First-principles data

r²SCAN ΔSCF on r²SCAN+rVV10 geometries gives a surface Pd atom (bonded to 9 Pd, and to W of the adsorbate; 0.1 Å above the adsorbate-free surface's top heavy atom; one of 3 alike) beside the adsorbed product of the step WF6 → WF5* + F* on pristine Pd(111) (adsorbed at a surface density of 0.95 × 10¹⁴ per cm²) (remark: its lab check passed, but had no case like this; the product may have lower forms) a Pd 3d5/2 core-level binding energy (CLBE, Fermi-level reference, aligned to one measured peak) of 335.40 eV, a Pd 3d5/2 binding energy shift relative to the substrate peak of 0.32 eV, an initial-state Pd 3d5/2 chemical shift referenced to the substrate signal of -0.03 eV and a final-state relaxation term in BE(Pd 3d5/2) − BE(substrate Pd 3d5/2) of 0.35 eV.